Computed values

Crystal; Symmetry; System; Theory; Energy difference ΔE with respect to the unstrained lattice [meV/atom]; Direction-averaged in-plane stress σ_ip (positive for tension) [GPa]
Cd2STe; P3m1, trigonal; biaxial ε_∥ = +1.5%, (0001) plane; SCAN; 2.834; 1.166